DFT results

Task: estimate the DFT (r2SCAN) result for V₆Ti₂LaSr₇O₂₄ (space group P4mm).
Answer: formation energy from the elements -3.2 eV per atom

Q: What does r2SCAN+U give for Ti₃GaO₆ (space group C2)?
A: The formation energy from the elements is -2.9 eV per atom.

Task: estimate the DFT (r2SCAN) result for HfMnNiZn2Ge4 (space group Cm).
Answer: formation energy from the elements -0.2 eV per atom

Task: estimate the r2SCAN+U result for TiCrCu₄O₆ (space group Cm).
Answer: formation energy from the elements -1.7 eV per atom

Q: What does DFT (r2SCAN) give for Bi₂Sb₂Po₂Te (space group R3̄m)?
A: The formation energy from the elements is -0.1 eV per atom.

Q: What does DFT (r2SCAN) give for Al₆Ge (space group Amm2)?
A: The formation energy from the elements is 0.0 eV per atom.

Task: estimate the DFT (r2SCAN) result for BeFe₉Mn₆Ti₆Zr₂ (space group R3̄m).
Answer: formation energy from the elements -0.2 eV per atom

Task: estimate the DFT (PBEsol) result for Mn₂B₅ (space group P6₃/mmc).
Answer: formation energy from the elements -0.4 eV per atom

Q: What does DFT (r2SCAN) give for AgTi₅Ca (space group P1)?
A: The formation energy from the elements is 0.0 eV per atom.

Q: What does r2SCAN+rVV10 give for BiAl₂Rh₂ (space group Pmma)?
A: The formation energy from the elements is -0.9 eV per atom.

Task: estimate the r2SCANh result for IrAlCaNaO₆ (space group P4/n).
Answer: formation energy from the elements -2.1 eV per atom

Task: estimate the DFT (r2SCAN) result for Ga₂N (space group P3m1).
Answer: formation energy from the elements -0.4 eV per atom

Task: estimate the rev-vdW-DF2 result for Sn₂LiAs₂ (space group P3̄m1).
Answer: formation energy from the elements -0.3 eV per atom

Q: What does DFT (r2SCAN) give for In₂AuZr₂ (space group Pbam)?
A: The formation energy from the elements is -0.5 eV per atom.

Task: estimate the DFT (r2SCAN) result for La4CuMn3P3O4Te (space group P4/nmm).
Answer: formation energy from the elements -2.2 eV per atom

Task: estimate the r2SCAN+rVV10 result for WPtCl₆ (space group P3̄).
Answer: formation energy from the elements -0.9 eV per atom

Task: estimate the DFT (r2SCAN) result for Ga₄Co₃Mn (space group Im3̄m) (treated as non-magnetic).
Answer: formation energy from the elements -0.1 eV per atom

Q: What does DFT (r2SCAN) give for 3R delafossite CuYO₂?
A: The formation energy from the elements is -2.6 eV per atom.

Q: What does r2SCAN+U give for CoZnCa₃O₆ (space group Cmcm)?
A: The formation energy from the elements is -2.3 eV per atom.

Task: estimate the r2SCAN+rVV10 result for YYbI₅ (space group Cmcm).
Answer: formation energy from the elements -1.6 eV per atom

Task: estimate the r2SCAN+rVV10 result for PtSn3O5 (space group Cm).
Answer: formation energy from the elements -1.7 eV per atom

Q: What does r2SCAN+rVV10 give for HfSbPS6 (space group P6322)?
A: The formation energy from the elements is -0.6 eV per atom.

Q: What does DFT (r2SCAN) give for WZrNiN₄ (space group P4₁22)?
A: The formation energy from the elements is -0.7 eV per atom.

Task: estimate the r2SCAN+rVV10 result for Cu₃As₂ (space group C2/m).
Answer: formation energy from the elements 0.0 eV per atom

Measurements on InF3 (R-3c) find a formation enthalpy of -1189 kJ/mol.
Task: estimate the DFT (r2SCAN) result for InF₃ (space group R3̄c).
Answer: formation energy from the elements -2.8 eV per atom

Q: What does DFT (r2SCAN) give for Al₃Au₂Si₅ (space group P3̄m1)?
A: The formation energy from the elements is -0.2 eV per atom.

Task: estimate the r2SCAN+rVV10 result for BiBa₃N (space group P6₃/mmc).
Answer: formation energy from the elements -1.1 eV per atom

Task: estimate the r2SCAN+U result for In₂FeCoO₆ (space group P3m1).
Answer: formation energy from the elements -1.6 eV per atom

Q: What does DFT (r2SCAN) give for InNb3O6 (space group Pnma)?
A: The formation energy from the elements is -2.5 eV per atom.

Task: estimate the r2SCAN+rVV10 result for Sb₂SiTe₅ (space group P1̄).
Answer: formation energy from the elements -0.1 eV per atom

Task: estimate the r2SCAN+U+rVV10 result for CuFeO₃H₂F (space group P1).
Answer: formation energy from the elements -1.4 eV per atom

Q: What does DFT (r2SCAN) give for PtPdSc₄ (space group Pmc2₁)?
A: The formation energy from the elements is -0.8 eV per atom.